First-principles data

Task: estimate the HSE06+rVV10 on r2SCAN+rVV10 geometries result for Al/1T-SnS2 monolayer with one upper-face S monovacancy (one Al atom, no substrate) (remark: not checked against measurements; may not be converged; a trap on the path costs more to leave; from below, a trap on the path costs more to leave; the highest hop lies on one face, not in the crossing).
Answer: crossing barrier from the upper face to the lower face, with the landed adatom as initial state 0.96 eV and through-sheet diffusion barrier from below, starting at the landing site 2.46 eV

Q: What does rev-vdW-DF2 on r2SCAN+rVV10 geometries give for one Co atom on free-standing monolayer 1H-MoSe2 with O in place of one Se of the upper face (remark: not checked against measurements; assumes that the spin changes freely)?
A: The crossing barrier from the upper face to the lower face, with the landed adatom as initial state is 1.15 eV and the through-sheet diffusion barrier from below, starting at the landing site is 1.41 eV.

Q: What does HSE06+rVV10 on r2SCAN+rVV10 geometries give for Ir adatom on free-standing 1H-MoS2 monolayer with a MoS_3 vacancy cut from the upper face, one Mo removed with three of its S neighbours (remark: not checked against measurements; the top is a crossing of two electronic states; leaving the opening costs more)?
A: The crossing barrier from the upper face to the lower face, with the landed adatom as initial state is 0.09 eV and the through-sheet diffusion barrier from below, starting at the landing site is 0.15 eV.

Q: What does HSE06+rVV10 on r2SCAN+rVV10 geometries give for single Ti atom on freestanding pristine monolayer GaSe (remark: not checked against measurements; a trap on the path costs more to leave; the highest hop lies on one face, not in the crossing; this method shows no barrier at that structure)?
A: The trans-sheet penetration energy barrier measured from the as-landed position is -0.01 eV.

Task: estimate the rev-vdW-DF2 on r2SCAN+rVV10 geometries result for a free-standing h-BN monolayer with one B vacancy and one F atom on its surface (remark: r2SCAN+rVV10 missed the one such barrier measured; only between two bound sites, not for getting free; leaving the opening costs more; partly strain, at r2SCAN+rVV10's lattice constant).
Answer: energy barrier from its landing spot through the sheet to the opposite side 0.96 eV

Q: What does r2SCAN+rVV10 on rev-vdW-DF2 geometries give for one Ru atom on suspended single-layer 1H-TaS2 with two vertically aligned S vacancies, one per face (remark: not checked against measurements; noisy, as this method makes the sheet falsely magnetic)?
A: The trans-sheet penetration energy barrier measured from the as-landed position is 2.19 eV.

Task: estimate the rev-vdW-DF2 on r2SCAN+rVV10 geometries result for one Nb atom on free-standing pristine monolayer h-BN (remark: not checked against measurements; assumes that the spin changes freely).
Answer: trans-sheet penetration energy barrier measured from the as-landed position 4.22 eV

Task: estimate the r2SCAN+rVV10 result for one Ru atom on free-standing graphene with a hexavacancy (one ring removed) (remark: not checked against measurements; the atom falls into the opening, which then holds it; leaving the opening costs more).
Answer: trans-sheet penetration energy barrier measured from the as-landed position 0.00 eV

Task: estimate the HSE06+rVV10 on r2SCAN+rVV10 geometries result for one Ru atom on free-standing monolayer 1T-HfSe2 with two Se vacancies, one in each face and as close as they can be (remark: not checked against measurements; the empty opening is metastable; leaving the opening costs more).
Answer: trans-sheet penetration energy barrier measured from the as-landed position 1.51 eV

Task: estimate the rev-vdW-DF2 on r2SCAN+rVV10 geometries result for one Li atom on free-standing pristine monolayer h-BN, at 4% biaxial tension (remark: not checked against measurements).
Answer: trans-sheet penetration energy barrier measured from the as-landed position 5.23 eV

Q: What does rev-vdW-DF2 on r2SCAN+rVV10 geometries give for Sn adatom (single atom) on defect-free freestanding graphene (remark: not checked against measurements)?
A: The trans-sheet penetration energy barrier measured from the as-landed position is 10.52 eV.

Task: estimate the HSE06+rVV10 on r2SCAN+rVV10 geometries result for one Rh atom adsorbed on a freestanding 1H-MoS2 monolayer bearing one upper-surface V_S, at 4% biaxial tension (remark: not checked against measurements).
Answer: crossing barrier from the upper face to the lower face, with the landed adatom as initial state 2.27 eV and through-sheet diffusion barrier from below, starting at the landing site 0.83 eV

Task: estimate the r2SCAN+rVV10 result for one Hf atom on unsupported 1H-MoS2 monolayer with three S columns removed around a single ring (remark: not checked against measurements; assumes that the spin changes freely; leaving the opening costs more).
Answer: trans-sheet penetration energy barrier measured from the as-landed position 2.62 eV

Task: estimate the r2SCAN+rVV10 result for Ir adatom on a free-standing graphene sheet with a C monovacancy edged by 3 N dopants, one on each rim site (remark: not checked against measurements; assumes that the spin changes freely; leaving the opening costs more).
Answer: trans-sheet penetration energy barrier measured from the as-landed position 2.23 eV

Q: What does RPBE on r2SCAN+rVV10 geometries give for one lithium atom on an unsupported 1H-phase WSe2 monolayer with one selenium vacancy on the upper side (remark: not checked against measurements; the path crosses beside the opening)?
A: The crossing barrier from the upper face to the lower face, with the landed adatom as initial state is 3.78 eV and the through-sheet diffusion barrier from below, starting at the landing site is 3.26 eV.

Q: What does r2SCAN+rVV10 give for one Nb atom on substrate-free monolayer 1H-MoS2 with one vacant Mo site (remark: not checked against measurements; the atom falls into the opening, which then holds it; leaving the opening costs more)?
A: The trans-sheet penetration energy barrier measured from the as-landed position is 0.00 eV.